Calculated properties

Within PBEsol+DMFT, the (100) surface of InCuAg$_2$Se$_4$ (I$\bar{4}$2m) (7.1 Å slab) is found to have a long-time d-shell moment in the paramagnet (maximum over sites) of 0.032 μ_B, a largest instantaneous d-electron local moment of 0.449 μ_B and a quasiparticle mass renormalization of 1.006. Zn$_{\mathrm{Ni}}$ (site 4 of 4) in Ni$_7$Pd$_3$ (P$\bar{6}$m2) (14.3% Zn-doped) was studied in PBEsol+DMFT, where its long-time d-shell moment in the paramagnet (maximum over sites) equals 0.541 μ_B and its largest instantaneous d-electron local moment equals 1.061 μ_B. A (001) thin film of TiScSi (≈7-Å-thick layer, indices in the ordered crystal's lattice basis) was studied in PBEsol+DMFT, where its long-time d-shell moment in the paramagnet (maximum over sites) equals 0.300 μ_B, its largest instantaneous d-electron local moment equals 1.654 μ_B and its quasiparticle mass renormalization equals 1.268. Within PBEsol+DMFT, the (110) surface of Ni$_4$Pt$_5$ (I4/mmm) (5.7 Å slab) is found to have a long-time d-shell moment in the paramagnet (maximum over sites) of 0.530 μ_B, a largest instantaneous d-electron local moment of 1.073 μ_B and a quasiparticle mass renormalization of 2.033. Within PBEsol+DMFT, Ag$_{\mathrm{Fe}}$ in D019 GaFe$_3$ (8.33% Ag-doped) is found to have a long-time d-shell moment in the paramagnet (maximum over sites) of 1.689 μ_B and a largest instantaneous d-electron local moment of 2.287 μ_B. Within PBEsol+DMFT, Co3IrAl4 (Pmmm) is found to have a long-time d-shell moment in the paramagnet (maximum over sites) of 0.200 μ_B, a largest instantaneous d-electron local moment of 1.331 μ_B and a quasiparticle mass renormalization of 1.409. A sheet of VTe2 (R3m) (1 layer) was studied in PBEsol+DMFT, where its long-time d-shell moment in the paramagnet (maximum over sites) equals 0.839 μ_B, its largest instantaneous d-electron local moment equals 2.012 μ_B and its quasiparticle mass renormalization equals 1.918. Neutral Ni$_{\mathrm{V}}$ in NiVLaP$_2$ (I$\bar{4}$m2) (supercell size: 25 atoms) was studied in PBEsol+DMFT, where its long-time d-shell moment in the paramagnet (maximum over sites) equals 0.517 μ_B and its largest instantaneous d-electron local moment equals 1.917 μ_B. CrLaS$_3$ (Pnma) was studied in PBEsol+DMFT, where its long-time d-shell moment in the paramagnet (maximum over sites) equals 3.123 μ_B and its largest instantaneous d-electron local moment equals 3.335 μ_B. Cr$_2$MnTeO$_8$ (Cmmm) was studied in PBEsol+DMFT (remark: not the ground state), where its long-time d-shell moment in the paramagnet (maximum over sites) equals 2.970 μ_B and its largest instantaneous d-electron local moment equals 3.123 μ_B. Within PBEsol+DMFT, Co$_2$SrGeN (Cmcm) is found to have a long-time d-shell moment in the paramagnet (maximum over sites) of 0.242 μ_B and a largest instantaneous d-electron local moment of 1.501 μ_B. Y2Co2Ga (P4/mbm) was studied in PBEsol+DMFT, where its long-time d-shell moment in the paramagnet (maximum over sites) equals 0.383 μ_B and its largest instantaneous d-electron local moment equals 1.465 μ_B.